Computed values

With r²SCAN+U, we obtain for CrSnO(BO3) (Pnma) a square root of the a-axis mean-square displacement of B at 298 K of 0.076 Å, a √⟨u_b²⟩ of B at 298 K of 0.064 Å, an rms vibrational amplitude of boron in the c direction at 298 K of 0.074 Å, a square root of the a-axis mean-square displacement of O at 298 K of 0.088 Å, a √⟨u_b²⟩ of O at 298 K of 0.066 Å and an rms vibrational amplitude of oxygen in the c direction at 298 K of 0.082 Å. Calculations on Gd2CaO4 (Pnma, orthorhombic) with r2SCAN yield a square root of the a-axis mean-square displacement of O at 298 K of 0.093 Å, a √⟨u_b²⟩ of O at 298 K of 0.082 Å and an rms vibrational amplitude of oxygen in the c direction at 298 K of 0.088 Å. With r²SCAN+U, we obtain for CaMnP2O7 (calcium manganese pyrophosphate) (P-1, triclinic) a square root of the a-axis mean-square displacement of P at 298 K of 0.072 Å, a √⟨u_b²⟩ of P at 298 K of 0.079 Å, an rms vibrational amplitude of phosphorus in the c direction at 298 K of 0.070 Å, a square root of the a-axis mean-square displacement of O at 298 K of 0.095 Å, a √⟨u_b²⟩ of O at 298 K of 0.103 Å and an rms vibrational amplitude of oxygen in the c direction at 298 K of 0.092 Å. Calculations on α-triniobium octabromide with r²SCAN+rVV10 yield an rms vibrational amplitude of niobium in the c direction at 298 K of 0.099 Å, a square root of the mean-square displacement (MSD) of Nb along an axis normal to c at 298 K of 0.080 Å, an rms vibrational amplitude of bromine in the c direction at 298 K of 0.116 Å and a square root of the mean-square displacement (MSD) of Br along an axis normal to c at 298 K of 0.100 Å. With r²SCAN+U, we obtain for FeLa3O6 (Cmc21, orthorhombic) a square root of the a-axis mean-square displacement of La at 298 K of 0.073 Å, a √⟨u_b²⟩ of La at 298 K of 0.075 Å, an rms vibrational amplitude of lanthanum in the c direction at 298 K of 0.071 Å, a square root of the a-axis mean-square displacement of Fe at 298 K of 0.082 Å, a √⟨u_b²⟩ of Fe at 298 K of 0.075 Å and an rms vibrational amplitude of iron in the c direction at 298 K of 0.064 Å. With r²SCAN+rVV10, we obtain for CdTbCsSe3 (Cmcm, orthorhombic) a square root of the a-axis mean-square displacement of Cs at 298 K of 0.142 Å, a √⟨u_b²⟩ of Cs at 298 K of 0.131 Å, an rms vibrational amplitude of cesium in the c direction at 298 K of 0.186 Å, a square root of the a-axis mean-square displacement of Tb at 298 K of 0.091 Å, a √⟨u_b²⟩ of Tb at 298 K of 0.124 Å and an rms vibrational amplitude of terbium in the c direction at 298 K of 0.094 Å. Calculations on VMgF6 (P-1, triclinic) with r²SCAN+U yield a square root of the a-axis mean-square displacement of F at 298 K of 0.123 Å, a √⟨u_b²⟩ of F at 298 K of 0.121 Å and an rms vibrational amplitude of fluorine in the c direction at 298 K of 0.118 Å. With r²SCAN+rVV10, we obtain for InScBa2S5 (Cmc21, orthorhombic) a square root of the a-axis mean-square displacement of In at 298 K of 0.095 Å, a √⟨u_b²⟩ of In at 298 K of 0.116 Å, an rms vibrational amplitude of indium in the c direction at 298 K of 0.106 Å, a square root of the a-axis mean-square displacement of S at 298 K of 0.098 Å, a √⟨u_b²⟩ of S at 298 K of 0.104 Å and an rms vibrational amplitude of sulfur in the c direction at 298 K of 0.102 Å. Calculations on W2LuLiO8 (P2/c, monoclinic) with r2SCAN yield a square root of the a-axis mean-square displacement of Li at 298 K of 0.118 Å, a √⟨u_b²⟩ of Li at 298 K of 0.179 Å, an rms vibrational amplitude of lithium in the c direction at 298 K of 0.128 Å, a square root of the a-axis mean-square displacement of Lu at 298 K of 0.092 Å, a √⟨u_b²⟩ of Lu at 298 K of 0.086 Å and an rms vibrational amplitude of lutetium in the c direction at 298 K of 0.080 Å. With r2SCAN, we obtain for MnCaOSe (Cmc21, orthorhombic) a square root of the a-axis mean-square displacement of Ca at 298 K of 0.092 Å, a √⟨u_b²⟩ of Ca at 298 K of 0.107 Å, an rms vibrational amplitude of calcium in the c direction at 298 K of 0.096 Å, a square root of the a-axis mean-square displacement of Mn at 298 K of 0.109 Å, a √⟨u_b²⟩ of Mn at 298 K of 0.108 Å and an rms vibrational amplitude of manganese in the c direction at 298 K of 0.109 Å. With r²SCAN+rVV10, we obtain for Pa2N3Cl (C2/m, monoclinic) a square root of the a-axis mean-square displacement of Pa at 298 K of 0.079 Å, a √⟨u_b²⟩ of Pa at 298 K of 0.058 Å, an rms vibrational amplitude of protactinium in the c direction at 298 K of 0.061 Å, a square root of the a-axis mean-square displacement of N at 298 K of 0.091 Å, a √⟨u_b²⟩ of N at 298 K of 0.081 Å and an rms vibrational amplitude of nitrogen in the c direction at 298 K of 0.077 Å. Calculations on NiS2O6F2 (P-3) with r²SCAN+U+rVV10 yield an rms vibrational amplitude of nickel in the c direction at 298 K of 0.116 Å, a square root of the mean-square displacement (MSD) of Ni along an axis normal to c at 298 K of 0.091 Å, an rms vibrational amplitude of sulfur in the c direction at 298 K of 0.106 Å, a square root of the mean-square displacement (MSD) of S along an axis normal to c at 298 K of 0.095 Å, an rms vibrational amplitude of oxygen in the c direction at 298 K of 0.143 Å and a square root of the mean-square displacement (MSD) of O along an axis normal to c at 298 K of 0.110 Å.